RPBE//rev-vdW-DF2 gives the splitting of surface-bound SiH3Cl into adsorbed SiH2Cl and one hydrogen adatom on the silicon-terminated (111) face of NiSi2 precovered with 9.5 chlorine atoms per square nanometer (cell cross-section 1.15 nm^2) (remark: not checked against measurements; the surface itself rearranges; the layer rearranges into a higher form than its reference, and a lower one may exist) a surface reaction energy ΔE, each adsorbate in its own cell of 1.67 eV.
rev-vdW-DF2 predicts that the reaction SiBr3N(CH3)2* → SiBr2N(CH3)2* + Br* on Si/Ti-terminated C54-TiSi2(131) (axes a < b < c) (remark: not checked against measurements; a bond is so stretched that an adsorbate may be little more than its pieces) has a surface reaction energy ΔE, each adsorbate in its own cell of -2.41 eV.